IrClF5 + HCl → IrCl2F4 + HF TS (protolysis, gas phase), quartet path, step 2 of 2 by ωB97X-D3(BJ) → Ir–F distance (bond broken in the reaction) 2.66 Å, Ir-F Mayer bond order (bond broken by the reaction) 0.14, H–Cl distance (bond broken in the reaction) 3.78 Å, H-Cl Mayer bond order (bond broken by the reaction) 0.00, Ir–Cl separation for the bond created by the reaction 3.06 Å, MBO of the Ir–Cl bond that forms in the reaction 0.16